First-principles data

Crystal & Space group & Case & Functional & Remark & Result & experiment \\
\hline
monoclinic Ge2 Nb1 Si2 Ti3 & Pm & - & r2SCAN+D3(BJ) & - & N(E) within ~0.2 eV of E_F 0.510 states/eV per atom & - \\
monoclinic Au2 In2 S3 Se1 & C2 & - & PET-MAD-S 1.6 (machine-learned potential) & - & softest optical mode frequency at q = 0 (negative if unstable) 51.15 cm-1 & - \\
cubic Sb1 V3 & Pm-3n & using the V3Ge cell parameters & PET-OMat-S (machine-learned potential) & - & softest optical mode frequency at q = 0 (negative if unstable) 130.4 cm-1 & - \\
hexagonal diamond (C) & - & - & GFN1-xTB (tight binding) & - & softest optical mode frequency at q = 0 (negative if unstable) 522.2 cm-1 & - \\
hexagonal Hf2 Si1 & P6_3/mmc & - & HSE06 & doubtful: it includes the strain energy of another functional's geometry & formation energy -0.48 eV/atom & Hf2 Si1 (I4/mcm): formation enthalpy = -188.3 kJ/mol, or -0.6505 eV/atom \\
cubic Ba2 Ga1 O6 Ta1 & Fm-3m & - & r2SCAN & - & volume per atom 13.1 Å3/atom & - \\
tetragonal Ba4 Li1 Zn1 & P4/mmm & - & PBEsol & - & N(E) within ~0.2 eV of E_F 1.200 states/eV per atom; isotropic shear modulus μ (Hill approximation) 9.32 GPa; aggregate Young's modulus Y (VRH) 22.29 GPa; C11 28.15 GPa; C12 5.75 GPa; C13 6.27 GPa & - \\
Cs2MgI2Cl2 & I4/mmm & - & r2SCAN & - & maximum zone-centre phonon frequency ω_max of the modelled cell 219.5 cm-1; ΔE_mix vs. I4/mmm Cs2MgCl4 and I4/mmm Cs2MgI4 -13.13 meV atom⁻¹ & - \\
trigonal Ge1 Na1 P1 & P3m1 & - & PBEsol & - & computed direct band gap 1.533 eV & - \\
tetragonal Br1 Cs2 I1 O8 & I-4m2 & under biaxial strain of +1.5% in the (001) plane & r2SCAN+D3(BJ)-ATM & - & softest optical mode frequency at q = 0 (negative if unstable) -43.67 cm-1; average electronic part of the relative permittivity 2.457; direction-averaged n(0) 1.567; extraordinary minus ordinary refractive index -0.002 & - \\
tetragonal As1 Br1 Cl5 Cs2 Na1 & I4mm & - & MACE-MPA-0 (machine-learned potential) & - & isotropic shear modulus μ (Hill approximation) 10.13 GPa; aggregate Young's modulus Y (VRH) 25.26 GPa; maximum zone-centre phonon frequency ω_max of the modelled cell 240.5 cm-1; ΔE_mix vs. Fm-3m Cs2NaAsBr6 and Fm-3m Cs2NaAsCl6 2.578 meV atom⁻¹; isotropic Poisson ratio (VRH) 0.246; aggregate compressional wave velocity V_P 3.031 km/s & - \\
BaAg2Ga & R-3m & - & PBEsol & doubtful & room-temperature resistivity 82.1 μΩ cm & - \\
trigonal La1 O3 Y1 & P-3m1 & - & PBEsol & - & volume per atom 14.6 Å3/atom & - \\
Sc2NiZn & Amm2 & - & r2SCAN+rVV10 & - & N(E) within ~0.2 eV of E_F 0.784 states/eV per atom; average electron speed at the Fermi level 2.711 10⁵ m/s & - \\
SnGe2S6 & C2/c & - & OFR2 & - & computed band gap 1.91 eV & - \\
rhombohedral O6 Sb1 Sc1 Zn2 & R3 & +2.4% strain applied along the [0001] axis & PBEsol & - & volume per atom 11.2 Å3/atom & - \\